Crystal; Symmetry; Method; Formation energy [eV/atom]
Zr₂Ru₅B₄; Pbam; r2SCAN; -0.60